Calculated properties

Calculations on an O atom (bonded to 2 In and 1 Zn; 3.43 Å from the defect) at an O vacancy holding one H (charge -1; as H on metal; the missing O was bonded to 1 Ga and 2 Zn; nearest metals Zn at 1.6 Å, Ga at 1.7 Å, Zn at 2.1 Å, Zn at 3.2 Å and Ga at 3.3 Å) in amorphous In-Ga-Zn oxide (In:Ga:Zn = 1:1:2) with DFT (r2SCAN) (remark: not checked against measurements; a learned potential made the glass; it may ionize in a larger cell; metals trap two of the electrons, and in HSE06 such forms are almost never as stable as charge +1; without the cell's charged background, about 0.2 eV higher per unit of positive charge; with the core hole its sign may differ) yield a ΔEB(O 1s, initial state) with respect to the pristine-film O average of -0.78 eV and a change in the atom's initial-state O 1s binding energy on introducing the defect of -0.01 eV.

Calculations on an O atom (bonded to 3 In; 3.21 Å from the defect) at an O vacancy holding one H (charge +1; as H on metal; the missing O was bonded to 4 In; nearest metals In at 2.1 Å, In at 2.1 Å, In at 2.4 Å, In at 2.5 Å and In at 3.5 Å) in In2O3 (amorphous) with DFT (r2SCAN) (remark: not checked against measurements; a learned potential made the glass; without the cell's charged background, about 0.2 eV higher per unit of positive charge; with the core hole its sign may differ) yield a ΔEB(O 1s, initial state) with respect to the pristine-film O average of 0.29 eV and a change in the atom's initial-state O 1s binding energy on introducing the defect of 0.07 eV.

Calculations on an O atom (bonded to 4 In; 2.53 Å from the defect) at an O vacancy holding one H (charge -1; as H on metal; the missing O was bonded to 4 In; nearest metals In at 1.9 Å, In at 2.1 Å, In at 2.4 Å, In at 2.9 Å and Ga at 3.5 Å) in a-InGaZnO (In:Ga:Zn = 3:2:1) with DFT (r2SCAN) (remark: not checked against measurements; a learned potential made the glass; it may ionize in a larger cell; metals trap two of the electrons, and in HSE06 such forms are almost never as stable as charge +1; without the cell's charged background, about 0.2 eV higher per unit of positive charge; with the core hole its sign may differ) yield a ΔEB(O 1s, initial state) with respect to the pristine-film O average of -0.07 eV and a change in the atom's initial-state O 1s binding energy on introducing the defect of 0.35 eV.

With DFT (r2SCAN), we obtain for an O atom (bonded to 2 In and 1 Ga; 2.87 Å from the defect) at interstitial H (charge -1; as H on metal; nearest metals In at 1.9 Å, In at 2.2 Å, Ga at 2.9 Å, Zn at 2.9 Å and In at 3.1 Å) in a-InGaZnO (In:Ga:Zn = 10:1:1) (remark: not checked against measurements; a learned potential made the glass; usually not the lowest form at this charge; without the cell's charged background, about 0.2 eV higher per unit of positive charge; with the core hole its sign may differ) a ΔEB(O 1s, initial state) with respect to the pristine-film O average of 0.10 eV and a change in the atom's initial-state O 1s binding energy on introducing the defect of 0.04 eV.

Calculations on an O atom (bonded to 3 In and 1 Zn; 3.64 Å from the defect) at an O vacancy with one H 2.1 Å away (charge -1; as H on metal; the missing O was bonded to 1 In and 3 Zn; the metals nearest to the vacant site are Zn at 1.6 Å, Zn at 1.9 Å, In at 2.0 Å, Zn at 2.7 Å and Zn at 3.3 Å) in a-InGaZnO (In:Ga:Zn = 3:1:1) with DFT (r2SCAN) (remark: not checked against measurements; a learned potential made the glass; it may ionize in a larger cell; metals trap two of the electrons, and in HSE06 such forms are almost never as stable as charge +1; without the cell's charged background, about 0.2 eV higher per unit of positive charge; with the core hole its sign may differ) yield a ΔEB(O 1s, initial state) with respect to the pristine-film O average of 0.19 eV and a change in the atom's initial-state O 1s binding energy on introducing the defect of 0.22 eV.

Calculations on an O atom (bonded to 4 In; 2.99 Å from the defect) at interstitial H (charge -1; as a hydroxyl; nearest metals In at 2.4 Å, In at 2.7 Å, In at 2.7 Å, In at 2.8 Å and Zn at 2.8 Å) in amorphous In-Zn oxide (In:Zn = 2:1) with DFT (r2SCAN) (remark: not checked against measurements; a learned potential made the glass; the structure isn't a minimum in HSE06; it may ionize in a larger cell; metals trap two of the electrons, and in HSE06 such forms are almost never as stable as charge +1; without the cell's charged background, about 0.2 eV higher per unit of positive charge; with the core hole its sign may differ) yield a ΔEB(O 1s, initial state) with respect to the pristine-film O average of -0.20 eV and a change in the atom's initial-state O 1s binding energy on introducing the defect of -0.39 eV.

With DFT (r2SCAN), we obtain for an O atom (bonded to 2 In and 2 Zn; 3.32 Å from the defect) at interstitial H (charge -1; as a hydroxyl; nearest metals Zn at 2.3 Å, Zn at 2.4 Å, Zn at 2.4 Å, In at 2.7 Å and Zn at 2.8 Å) in amorphous In-Zn-O with In:Zn = 1:3 (remark: not checked against measurements; a learned potential made the glass; it may ionize in a larger cell; metals trap two of the electrons, and in HSE06 such forms are almost never as stable as charge +1; includes a lasting rearrangement of the glass; without the cell's charged background, about 0.2 eV higher per unit of positive charge; with the core hole its sign may differ) a ΔEB(O 1s, initial state) with respect to the pristine-film O average of 0.06 eV and a change in the atom's initial-state O 1s binding energy on introducing the defect of -0.04 eV.

With DFT (r2SCAN), we obtain for an O atom (bonded to 3 In; 3.13 Å from the defect) at interstitial H (charge -1; as H on metal; nearest metals Ga at 1.6 Å, In at 2.8 Å, In at 3.1 Å, In at 3.3 Å and Ga at 3.3 Å) in a-InGaZnO (In:Ga:Zn = 4:1:1) (remark: not checked against measurements; a learned potential made the glass; usually not the lowest form at this charge; without the cell's charged background, about 0.2 eV higher per unit of positive charge; with the core hole its sign may differ) a ΔEB(O 1s, initial state) with respect to the pristine-film O average of -0.57 eV and a change in the atom's initial-state O 1s binding energy on introducing the defect of -0.01 eV.

With DFT (r2SCAN), we obtain for an O atom (bonded to 3 In; 2.92 Å from the defect) at interstitial H (charge +1; as a hydroxyl; nearest metals Ga at 2.5 Å, In at 2.7 Å, In at 2.8 Å, Ga at 3.1 Å and In at 3.1 Å) in amorphous In-Ga oxide (In:Ga = 2:1) (remark: not checked against measurements; a learned potential made the glass; includes a lasting rearrangement of the glass; without the cell's charged background, about 0.2 eV higher per unit of positive charge; with the core hole its sign may differ) a ΔEB(O 1s, initial state) with respect to the pristine-film O average of -0.13 eV and a change in the atom's initial-state O 1s binding energy on introducing the defect of -0.01 eV.

With DFT (r2SCAN), we obtain for an O atom (bonded to 1 In and 3 Zn; 3.31 Å from the defect) at interstitial H (charge +1; as a hydroxyl; nearest metals Ga at 2.4 Å, In at 2.5 Å, Zn at 2.6 Å, Zn at 2.7 Å and In at 3.2 Å) in a-InGaZnO (In:Ga:Zn = 2:1:3) (remark: not checked against measurements; a learned potential made the glass; includes a lasting rearrangement of the glass; without the cell's charged background, about 0.2 eV higher per unit of positive charge; with the core hole its sign may differ) a ΔEB(O 1s, initial state) with respect to the pristine-film O average of 0.74 eV and a change in the atom's initial-state O 1s binding energy on introducing the defect of 0.27 eV.

Calculations on an O atom (of a hydroxyl; neighbours Ga at 2.03 Å (which has 5 O), Ga at 2.03 Å (5 O), In at 2.15 Å (6 O); H at 0.971 Å; 0.97 Å from the defect) at an O vacancy holding two H (charge +2; as one H on metal and a hydroxyl; the missing O was bonded to 2 In and 1 Ga; nearest metals Ga at 1.9 Å, In at 2.7 Å, Ga at 3.0 Å, Ga at 3.2 Å and In at 3.4 Å) in amorphous In-Ga-O with In:Ga = 1:2 with DFT (r2SCAN) (remark: not checked against measurements; a learned potential made the glass; without the cell's charged background, about 0.2 eV higher per unit of positive charge; with the core hole its sign may differ) yield a ΔEB(O 1s, initial state) with respect to the pristine-film O average of 0.96 eV and a change in the atom's initial-state O 1s binding energy on introducing the defect of 1.52 eV.

With DFT (r2SCAN), we obtain for an O atom (bonded to 2 Ga and 1 Zn; 2.92 Å from the defect) at interstitial H (charge -1; as H on metal; nearest metals Ga at 1.5 Å, Ga at 2.6 Å, Ga at 2.8 Å, Ga at 3.4 Å and Zn at 3.4 Å) in amorphous In-Ga-Zn oxide (In:Ga:Zn = 1:2:1) (remark: not checked against measurements; a learned potential made the glass; usually not the lowest form at this charge; includes a lasting rearrangement of the glass; without the cell's charged background, about 0.2 eV higher per unit of positive charge; with the core hole its sign may differ) a ΔEB(O 1s, initial state) with respect to the pristine-film O average of -0.49 eV and a change in the atom's initial-state O 1s binding energy on introducing the defect of 0.14 eV.

Calculations on an O atom (bonded to 1 In and 3 Zn; 2.87 Å from the defect) at an O vacancy holding one H (charge +1; as H on metal; the missing O was bonded to 3 In and 2 Zn; nearest metals Zn at 1.9 Å, In at 2.1 Å, In at 2.5 Å, In at 2.7 Å and Zn at 2.7 Å) in amorphous In-Zn-O with In:Zn = 1:2 with DFT (r2SCAN) (remark: not checked against measurements; a learned potential made the glass; without the cell's charged background, about 0.2 eV higher per unit of positive charge; with the core hole its sign may differ) yield a ΔEB(O 1s, initial state) with respect to the pristine-film O average of 0.43 eV and a change in the atom's initial-state O 1s binding energy on introducing the defect of 0.20 eV.

Calculations on an O atom (bonded to 1 In and 2 Ga; 2.69 Å from the defect) at interstitial H (charge -1; as H on metal; nearest metals Ga at 1.6 Å, In at 1.9 Å, Ga at 2.9 Å, In at 3.3 Å and Ga at 3.4 Å) in amorphous In-Ga-Zn oxide (In:Ga:Zn = 2:3:1) with DFT (r2SCAN) (remark: not checked against measurements; a learned potential made the glass; usually not the lowest form at this charge; includes a lasting rearrangement of the glass; without the cell's charged background, about 0.2 eV higher per unit of positive charge; with the core hole its sign may differ) yield a ΔEB(O 1s, initial state) with respect to the pristine-film O average of 0.21 eV and a change in the atom's initial-state O 1s binding energy on introducing the defect of 0.61 eV.

Calculations on an O atom (bonded to 4 Zn; 3.26 Å from the defect) at interstitial H (charge -1; as a hydroxyl; nearest metals Zn at 2.5 Å, Zn at 2.5 Å, Zn at 2.8 Å, Zn at 2.9 Å and Ga at 3.0 Å) in amorphous Ga-Zn oxide (Ga:Zn = 1:5) with DFT (r2SCAN) (remark: not checked against measurements; a learned potential made the glass; metals trap two of the electrons, and in HSE06 such forms are almost never as stable as charge +1; includes a lasting rearrangement of the glass; without the cell's charged background, about 0.2 eV higher per unit of positive charge; with the core hole its sign may differ) yield a ΔEB(O 1s, initial state) with respect to the pristine-film O average of 0.22 eV and a change in the atom's initial-state O 1s binding energy on introducing the defect of 0.11 eV.

With DFT (r2SCAN), we obtain for an O atom (bonded to 2 Ga and 1 Zn; 3.92 Å from the defect) at interstitial H (charge -1; as a hydroxyl; nearest metals Ga at 2.5 Å, Zn at 2.5 Å, Zn at 2.5 Å, Ga at 3.0 Å and Ga at 3.0 Å) in amorphous Ga-Zn oxide (Ga:Zn = 2:1) (remark: not checked against measurements; a learned potential made the glass; metals trap two of the electrons; includes a lasting rearrangement of the glass; without the cell's charged background, about 0.2 eV higher per unit of positive charge; with the core hole its sign may differ) a ΔEB(O 1s, initial state) with respect to the pristine-film O average of 0.14 eV and a change in the atom's initial-state O 1s binding energy on introducing the defect of 0.09 eV.

Calculations on an O atom (bonded to 1 In, 1 Ga and 2 Zn; 3.56 Å from the defect) at an O vacancy (charge +2; the missing O was bonded to 1 In, 1 Ga and 2 Zn; nearest metals Zn at 1.9 Å, Ga at 2.0 Å, Zn at 2.4 Å, In at 2.5 Å and Ga at 3.2 Å) in amorphous InGaZnO4 with DFT (r2SCAN) (remark: not checked against measurements; a learned potential made the glass; without the cell's charged background, about 0.2 eV higher per unit of positive charge; with the core hole its sign may differ) yield a ΔEB(O 1s, initial state) with respect to the pristine-film O average of -0.13 eV and a change in the atom's initial-state O 1s binding energy on introducing the defect of 0.09 eV.

With DFT (r2SCAN), we obtain for an O atom (bonded to 3 In; to 4 In without the defect; 3.91 Å from the defect) at an O vacancy holding two H (charge +2; as one H on metal and a hydroxyl; the missing O was bonded to 2 In and 2 Zn; nearest metals Zn at 1.9 Å, In at 2.1 Å, Zn at 2.6 Å, In at 3.0 Å and In at 3.6 Å) in amorphous In-Zn-O with In:Zn = 1:1 (remark: not checked against measurements; a learned potential made the glass; without the cell's charged background, about 0.2 eV higher per unit of positive charge; with the core hole its sign may differ) a ΔEB(O 1s, initial state) with respect to the pristine-film O average of -0.18 eV and a change in the atom's initial-state O 1s binding energy on introducing the defect of -0.10 eV.

With DFT (r2SCAN), we obtain for an O atom (bonded to 3 Ga; 2.20 Å from the defect) at an O vacancy holding two H (charge 0; as two H on metals; the missing O was bonded to 3 Ga; nearest metals Ga at 1.6 Å, Ga at 2.0 Å, Ga at 2.1 Å, Ga at 3.0 Å and Ga at 3.6 Å) in Ga2O3 (amorphous) (remark: not checked against measurements; a learned potential made the glass; with the core hole its sign may differ) a ΔEB(O 1s, initial state) with respect to the pristine-film O average of 0.30 eV and a change in the atom's initial-state O 1s binding energy on introducing the defect of -0.02 eV.

With DFT (r2SCAN), we obtain for an O atom (bonded to 2 In and 1 Ga; 3.89 Å from the defect) at interstitial H (charge -1; as a hydroxyl; nearest metals In at 2.4 Å, Ga at 2.6 Å, In at 2.6 Å, In at 2.7 Å and In at 2.8 Å) in amorphous In-Ga-O with In:Ga = 3:1 (remark: not checked against measurements; a learned potential made the glass; it may ionize in a larger cell; metals trap two of the electrons, and in HSE06 such forms are almost never as stable as charge +1; without the cell's charged background, about 0.2 eV higher per unit of positive charge; with the core hole its sign may differ) a ΔEB(O 1s, initial state) with respect to the pristine-film O average of -0.41 eV and a change in the atom's initial-state O 1s binding energy on introducing the defect of -0.09 eV.

Calculations on an O atom (bonded to 4 In; 2.80 Å from the defect) at interstitial H (charge -1; as H on metal; nearest metals In at 1.8 Å, In at 2.2 Å, In at 2.8 Å, In at 3.0 Å and In at 3.3 Å) in amorphous In-Zn-O with In:Zn = 5:1 with DFT (r2SCAN) (remark: not checked against measurements; a learned potential made the glass; the structure isn't a minimum in HSE06; usually not the lowest form at this charge; without the cell's charged background, about 0.2 eV higher per unit of positive charge; with the core hole its sign may differ) yield a ΔEB(O 1s, initial state) with respect to the pristine-film O average of 0.03 eV and a change in the atom's initial-state O 1s binding energy on introducing the defect of -0.20 eV.

Calculations on an O atom (bonded to 3 Ga; 2.79 Å from the defect) at interstitial H (charge -1; as a hydroxyl; nearest metals Ga at 2.4 Å, Ga at 2.5 Å, Zn at 2.8 Å, Ga at 2.9 Å and Ga at 3.0 Å) in amorphous Ga-Zn-O with Ga:Zn = 5:1 with DFT (r2SCAN) (remark: not checked against measurements; a learned potential made the glass; metals trap two of the electrons; includes a lasting rearrangement of the glass; without the cell's charged background, about 0.2 eV higher per unit of positive charge; with the core hole its sign may differ) yield a ΔEB(O 1s, initial state) with respect to the pristine-film O average of -0.17 eV and a change in the atom's initial-state O 1s binding energy on introducing the defect of -0.23 eV.

With DFT (r2SCAN), we obtain for an O atom (bonded to 3 In and 1 Zn; 3.43 Å from the defect) at an O vacancy with one H 2.5 Å away (charge -1; as H on metal; the missing O was bonded to 3 In and 1 Zn; the metals nearest to the vacant site are In at 1.6 Å, In at 1.8 Å, Zn at 2.7 Å, In at 2.7 Å and In at 3.3 Å) in a-InGaZnO (In:Ga:Zn = 5:1:3) (remark: not checked against measurements; a learned potential made the glass; metals trap two of the electrons, and in HSE06 such forms are almost never as stable as charge +1; without the cell's charged background, about 0.2 eV higher per unit of positive charge; with the core hole its sign may differ) a ΔEB(O 1s, initial state) with respect to the pristine-film O average of 0.18 eV and a change in the atom's initial-state O 1s binding energy on introducing the defect of -0.07 eV.

Calculations on an O atom (bonded to 2 Ga and 1 Zn; 3.02 Å from the defect) at an O vacancy holding one H (charge +1; as H on metal; the missing O was bonded to 1 In and 2 Ga; nearest metals Ga at 2.1 Å, In at 2.5 Å, Ga at 2.6 Å, Ga at 3.2 Å and Ga at 3.4 Å) in a-InGaZnO (In:Ga:Zn = 1:4:1) with DFT (r2SCAN) (remark: not checked against measurements; a learned potential made the glass; without the cell's charged background, about 0.2 eV higher per unit of positive charge; with the core hole its sign may differ) yield a ΔEB(O 1s, initial state) with respect to the pristine-film O average of 0.51 eV and a change in the atom's initial-state O 1s binding energy on introducing the defect of 0.18 eV.